Simulation summary

Ge(100)-(2×1), with one H on each dimer atom, etch step (*Ge)2Ge(OH)2 + HF(g) → (*Ge)GeF(OH)2 + *GeH (HF breaking the Ge-Ge back bond; once the site has reacted with 1 H2O), 1.28 nm² cell
functional: r2SCAN+rVV10
length of the newly formed Ge–F bond in the product: 1.78 Å
length of the newly formed Ge–H bond in the product: 1.54 Å